First-principles data

With TASK on r2SCAN geometries, we obtain for anatase TiO2 (I41/amd) with W/(W+Ti) = 6.25% (1.8×10²¹ cm⁻³) (periodically doped with neutral impurities, r2SCAN cell parameters from before doping, excluding SOC) (remark: not checked against measurements) an εF − εc for the undoped host with a jellium background at matched electron concentration of 0.607 eV. With r2SCAN ΔSCF, we obtain for a Zn atom (neighbours O at 1.95, 1.97, 1.99 and 2.02 Å; nearest metal Zn at 2.90 Å; 2.44 Å from the defect) at interstitial H (charge +1; as a hydroxyl; nearest metals Zn at 2.4 Å, Zn at 2.6 Å, Zn at 3.1 Å, Ga at 3.1 Å and Zn at 3.1 Å) in amorphous Ga-Zn mixed oxide with a molar Ga-to-Zn ratio of 1:5 (remark: not checked against measurements; a learned potential made the glass; without the cell's charged background, about 0.2 eV higher per unit of positive charge) a Zn 2p chemical shift in binding energy, referenced to the average of all Zn sites in the defect-free film of 0.25 eV. Calculations on the aqueous equilibrium [Au(C3H3O4)(H2O)3]²⁺ ⇌ [Au(C3H3O4)(OH)(H2O)2]⁺ + H⁺ (ligand, in any protonation state: malonate) with ωB97M-V/SMD//B3LYP-D4 with no outer waters and a literature proton hydration energy (remark: this method missed its lab check; the method's mean absolute error on like measurements is 4.1 log units) yield a negative base-10 logarithm of the acid dissociation constant at 25 °C of -13.6 and a standard Gibbs free energy of reaction at 25 °C of -77.4 kJ/mol. Calculations on an O atom (bonded to C; one of 2 alike) of intact adsorbed tricarbonyl(1,3-cyclohexadiene)ruthenium on OH-terminated m-ZrO2(-111) (4.5 bridging OH nm⁻²) (adsorbed at an areal density of 0.75/nm²) with r2SCAN on r2SCAN+rVV10 geometries yield a net Bader charge of the oxygen atom in the ground state of -1.15 e, an O Bader charge (core-hole state, incl. hole charge) of -0.68 e and a core-hole-induced increase in the adsorbate's Bader electron count (overestimates CT) of 0.08. Calculations on an O atom (bonded to 2 In and 1 Ga at 1.82 to 2.14 Å) in amorphous In-Ga-Zn oxide (In:Ga:Zn = 10:1:1) (defect-free, quenched sample 5) with r2SCAN with semicore states (remark: such values missed their lab check; a learned potential made the glass) yield a ¹⁷O quadrupolar coupling constant C_Q of 3.43 MHz. With r2SCAN+rVV10, we obtain for NF3 on unpassivated, bare Pd(111) (molecularly adsorbed at 0.95 per nm²) (remark: at best metastable, as a reacted form is lower in r2SCAN+rVV10) a shortest interfacial N-Pd bond, adsorbate N to substrate Pd of 2.24 angstrom and a maximum change in F–N bond length upon adsorption of 0.004 angstrom. Calculations on an extra Ti atom in amorphous SiO2 (mean over cells' lowest sites) with r2SCAN meta-GGA (remark: not checked against measurements; a learned potential made the glass) yield a triple donor level (3+/2+) above Ev of 1.13 eV, a double donor level (2+/+) above Ev of 2.30 eV and a donor level (+/0) above Ev of 3.95 eV. Calculations on a silicon dangling bond with three silicon neighbors after chlorine addition, close to the interface of HfSiO4 with Si(001) (d = 0.7 Å into Si, interface 1: upper Si(001)/HfSiO4) with HSE06 hybrid DFT (remark: one site in one model; the site was built around H, so may be tight; a lower structure may be missing; not checked against measurements) yield a passivation reaction energy referenced to molecular Cl2 (EF at Si mid-gap, negative = exothermic) of -2.06 eV and an energy change on passivation by HCl, giving off 1/2 H2, with the Fermi level at the centre of the silicon band gap (negative if energy is released) of -1.08 eV. Calculations on a Ga atom (bonded to 5 O at 1.86 to 2.34 Å) in amorphous In-Ga mixed oxide with a molar In-to-Ga ratio of 1:2 (undefected host, quenched structure no. 6) with LAK on r2SCAN geometries (remark: such values missed their lab check; a learned potential made the glass) yield a ⁷¹Ga quadrupole coupling C_Q (eQV_zz/h) of -11.7 MHz. Calculations on gaseous MgH(NEt2) (name: (diethylamido)hydridomagnesium) with ωB97X-D3(BJ) yield a zero-point vibrational energy of 3.903 eV. With HSE06 hybrid DFT, we obtain for an O atom (bonded to 1 Si at 1.68 Å and 2 Al at 1.89 to 1.97 Å; 2.3 Å from the defect's centre; 0.6 Å into the amorphous SiO2 from the interface) at an O vacancy with added H (charge -1; 1.4 Å into the amorphous Al2O3 from the interface) in a stack of a-Al2O3 on a-SiO2 (remark: one small model of the interface; includes a wider rearrangement of the stack) a ground-state O partial charge from intrinsic atomic orbitals of -0.88 e. With HSE06 hybrid DFT, we obtain for the aluminum-hydrogen pair (Al_Y–H_i) in bixbyite yttrium oxide (charge 0, spin 1/2, on the Y site with 6 O at a mean 2.28 Å, about C1 symmetry, nucleus: O with 1 H at 1.90 Å and 3 Y at 2.19 to 2.21 Å, 1.9 Å from the atom with the most spin) (remark: this charge is never the stable one) an isotropic part of the ¹⁷O hyperfine tensor of -68.9 MHz, a ¹⁷O anisotropic hfi parameter (A∥ − a)/2 of -42.6 MHz, a ¹⁷O quadrupole coupling constant of -4.13 MHz, a η of 0.26, a net spin within the atom's Voronoi cell of 0.262 electrons and a local s-channel spin population (PAW-sphere projection) of 0.010 electrons. Calculations on interstitial Zn in amorphous Ti38B25N37 (atom relaxed after insertion at the largest voids, unweighted mean over sites) with r2SCAN meta-GGA (remark: a learned potential made the glass) yield a Bader charge of Zn at the transition state of the easiest hop of 0.38 e, a Bader volume of Zn at the saddle point of the lowest-barrier hop of 13.3 Å^3, a μ(Zn) at the saddle point, lowest-barrier hop of 0 μB and a Zn nearest-neighbor distance in the transition state of the easiest hop of 2.06 angstrom. With HSE06 hybrid DFT, we obtain for hydrogen interstitial near the interface between orthorhombic HfO2(100) and amorphous Al2O3 (0.2 Å from interface 1 in a-Al2O3, bonded to 1 O for q = +1 and to 2 Al for q = -1) (remark: one site in one model; shallow levels aren't counted; its depth differs with its charge) a stable charge state with the Fermi level at the VBM of orthorhombic HfO2 of 1 e and a q_stable at EF = E_CBM of orthorhombic HfO2 of -1 e. Calculations on a Zn atom (bonded to 4 O; 3.00 Å from the defect) at interstitial H (charge -1; as H on metal; nearest metals Zn at 1.6 Å, Zn at 1.7 Å, In at 3.0 Å, Zn at 3.0 Å and In at 3.1 Å) in amorphous In-Zn mixed oxide with a molar In-to-Zn ratio of 1:3 with r2SCAN meta-GGA (remark: such values missed their lab check; a learned potential made the glass; the structure isn't a minimum in HSE06; usually not the lowest form at this charge) yield a ⁶⁷Zn NMR quadrupolar coupling parameter C_Q of 20.1 MHz and a quadrupole asymmetry parameter η of 0.86. With HSE06 on r2SCAN geometries, we obtain for a Zn atom (bonded to 4 O; 3.03 Å from the defect) at interstitial H (charge -1; as a hydroxyl; nearest metals Zn at 2.4 Å, In at 2.5 Å, Zn at 2.6 Å, In at 2.7 Å and Zn at 2.7 Å) in amorphous In-Zn mixed oxide with a molar In-to-Zn ratio of 1:2 (remark: such values missed their lab check; a learned potential made the glass; it may ionize in a larger cell; metals trap two of the electrons, and in HSE06 such forms are almost never as stable as charge +1) a ⁶⁷Zn NMR quadrupolar coupling parameter C_Q of -8.1 MHz.